First-principles data

gaseous SiCl2(NMe2), name: dichloro(dimethylamido)silicon / PBE0-D3(BJ)//ωB97X-D3(BJ) (remark: not checked against measurements) / vertical ionization energy: 7.77 eV / adiabatic ionization energy: 6.73 eV / vertical electron affinity: 1.03 eV / adiabatic electron affinity: 2.14 eV / anion vertical detachment energy: 3.13 eV